compound  case  functional  remark  Si-Ni bond length (min) [angstrom]  maximum Si–Ni bond length [angstrom]  Si–Si bond length [angstrom]  surface–adsorbate Si–O bond length [angstrom]
pristine NiSi(010) in the Pnma setting with b as the smallest lattice parameter  surface Si atom (bonded to 4 Ni and Si, and to O of the adsorbate; level with the adsorbate-free surface's top heavy atom) beside intact adsorbed Cr(CO)6, coverage 0.89 × 10¹⁴ cm⁻²  r2SCAN+rVV10  the thin slab distorts; the surface is metastable, as it has a lower form; at best metastable, as a reacted form is lower  2.26  2.40  2.51  1.68